compound; space group; method; bulk modulus B [GPa]
ordered PbS0.25Se0.5Te0.25; R3m, no. 160; DFT-PBEsol; 53
Al2B6Zr; R-3m, no. 166; PET-OMAD-S (machine-learned potential); 196
AcNaTe2; P63/mmc, no. 194; DFT-PBEsol; 27
Ta4CuGa; I422; DFT-PBEsol; 211
GeLi2PbSeTe3; Cm, no. 8; MACE-MPA-0 (machine-learned potential); 18
CaLiPb; I4/mmm; PET-OMAD-S (machine-learned potential); 29
ZnSnF6; P312; vdW-DF2; 50
Cu2SrZn2Zr; P-3m1, no. 164; PET-OMAD-S (machine-learned potential); 64
Ge3NbPt2; Pm, no. 6; DFT-PBEsol; 150
AgHfZr; P4/nmm, no. 129; DFT-PBEsol; 109
H4KRb2Tl; Cmmm, no. 65; DFT-PBEsol; 15
Mg2SnTe3; P-3m1; DFT-PBEsol; 48
LaYGa2Zn2; P-3m1; PET-OMat-S (machine-learned potential); 67
Cu2S4TiZn; I-42m, no. 121; N12; 84
La3OY; Pm-3m, no. 221; MACE-MPA-0 (machine-learned potential); 54
Al2CuW; P4/mmm, no. 123; DFT-r2SCAN; 175
FePt5; Cmmm, no. 65; DFT-PBEsol; 268
AlCo4Ni2Pt2Si3; Fmm2, no. 42; DFT-PBEsol; 193
Cl6In2LaRb; R3, no. 146; DFT-HSE06; 10
BaGaMgSn2; I-4m2, no. 119; PET-MAD-S 1.6 (machine-learned potential); 42
CsPbRbS4Th; P2/m, no. 10; DFT-PBEsol; 40
CuF6GaNa2; C2/m, no. 12; DFT-PBEsol; 35
NaPZn; P63/mmc, no. 194; PET-OMat-S (machine-learned potential); 40
CrGe4; Im-3m; DFT-PBEsol; 93